SrPbLa4O8 (Amm2) by PBE (remark: doubtful: the cell and its end members may not have kept one structure) -> excess enthalpy over a mechanical mixture of Cmcm SrLa2O4 and Cmcm PbLa2O4 0.213 meV atom⁻¹